PBE predicts that Ga2Al2Sb3As (Fmm2) (remark: doubtful: the gap is so narrow that the bands may be inverted) has an electron effective mass m* of 0.11 m₀.
PBEsol gives monoclinic Y₂TaNbO₈ (C2) an electron effective mass m* of 2.97 m₀.
PBEsol gives half-Heusler HfPtGe an electron effective mass m* of 1.02 m₀.
r2SCAN+rVV10 gives a 2D slab of monoclinic In₃GaSe₃S (Pm) (layer count 1) an electron effective mass m* of 0.20 m₀.